{"compound": "RuNiCaSi2", "space_group": "I-4m2", "method": "HSE06", "energy of formation [eV/atom]": -0.7}
{"compound": "TaTlBa2O6", "space_group": "Fm-3m", "method": "r²SCAN-L", "calculated smallest direct gap [eV]": 2.692}
{"compound": "ordered Rb2S0.5Se0.5", "space_group": "P4/mmm", "system": "(001) plane strained biaxially by -1%", "method": "vdW-DF-cx", "remark": "without LO-TO splitting", "top optical phonon [cm-1]": 169}
{"compound": "Co2BaGeP", "space_group": "I4mm", "method": "PBEsol", "remark": "without LO-TO splitting", "top optical phonon [cm-1]": 409}
{"compound": "In2Pd", "space_group": "Fm-3m", "method": "PBEsol", "lowest optical phonon at the zone centre (negative if imaginary) [cm⁻¹]": 130.9, "electron-phonon coupling constant λ": 0.332, "electrons' mean free path at 300 K [nm]": 16.27}
{"compound": "ordered Mg0.2Zn0.8S0.2Se0.8", "space_group": "I-4m2", "system": "+1% strain applied along the [001] axis", "method": "r²SCAN", "lowest optical phonon at the zone centre (negative if imaginary) [cm⁻¹]": 49.73}
{"compound": "Ga2AgLiS4", "space_group": "I-4", "method": "r²SCAN", "remark": "without LO-TO splitting", "top optical phonon [cm-1]": 362}
{"compound": "RhCuAl4", "space_group": "R-3m", "method": "PET-MAD-S 1.6 (machine-learned potential)", "remark": "without LO-TO splitting", "top optical phonon [cm-1]": 292}